| Crystal | Symmetry | System | Theory | Remark | Result |
|---|---|---|---|---|---|
| cubic Ir | Fm-3m | Hf diffusion by exchange with a vacancy, replacing iridium, with an iridium-site vacancy as its partner | RPBE on r2SCAN geometries | the same calculation in r2SCAN missed its lab check on differences between solutes | Q with thermal equilibrium vacancies 3.80 eV; E$_a$ for diffusion at constant c$_v$ 2.32 eV |
| α-SnO | - | complex of a Sn monovacancy and interstitial H (V$_\text{Sn}$–H$_\text{i}$), in the q = -1 charge state | r2SCAN meta-GGA | - | q$_{Bader}$(O) for one atom 1.5 Å from the defect center -1.35 e; q$_{Bader}$(O) for one atom 2.3 Å from the defect center -1.29 e; q$_{Bader}$(O) for one atom 2.4 Å from the defect center -1.30 e; q$_{Bader}$(O) for one atom 2.7 Å from the defect center -1.29 e; 2-atom average of the Sn net atomic charge (Bader) at 3.1 Å from the defect center 1.32 e; q$_{Bader}$(Sn) for one atom 3.4 Å from the defect center 1.31 e |
| Si-Si cleavage reaction between F⁻(aq) and the SiH$_2$(OH)-SiH$_2$SiH$_3$ cluster model of silicon | - | 1 M etchant, 3 more waters treated explicitly, associative channel | ωB97M-V/SMD//B3LYP-D4 | this method missed its lab check | electronic energy of the reactant complex relative to the isolated reactants -46.2 kJ mol⁻¹; electronic energy ΔE of the first TS (formation of the silicon-fluorine bond) with the isolated reactants as zero -26.0 kJ mol⁻¹; relative electronic energy of the first intermediate (adduct, separated reactants = 0) -42.5 kJ mol⁻¹; electronic energy change from the separated reactants to the second transition state, in which the Si–Si bond is cleaved -24.1 kJ mol⁻¹; E$_{el}$(INT2, bond cleaved, new group on the center) − E$_{el}$(separated reactants) -36.3 kJ mol⁻¹; TS3 electronic energy (H transfer, vs. free reactants) -23.8 kJ mol⁻¹ |
| pristine W(110) | - | inhibitor layer of thiophene (bound by thiophene → C4H4S*), 1.48 nm² of surface per supercell | r2SCAN+rVV10 | this method missed its lab check on layers' densities and losses | saturation packing density, limited by available sites or by a loss of over 2.0 eV in energy gain relative to the first molecule 2.7 molecules per nm² |